Computed values

With transition-state theory on optB88-vdW//r²SCAN+rVV10, we obtain for the reaction O-[C3H9Si]* + Ir(acac)3 → O-Ir(acac)2* + [C3H9Si]acac (Ir(acac)3 = tris(acetylacetonato)iridium) at a full inhibitor layer of (dimethylamino)trimethylsilane (bound by SiMe3(NMe2) + H* → SiC3H9* + C2H7N; 2.8 per nm²), less one molecule per cell, on amorphous SiO2 with 4.1 OH/nm² (1.45 nm² cell, gas at 10 Pa) (remark: not checked against measurements; a higher saddle may lie on the way; one patch of a glass that a learned potential made; the slab has a lower form; with estimated vibrations) a common logarithm of the forward reaction rate coefficient (per second, from the adsorbed state) at 250 °C of -19.9.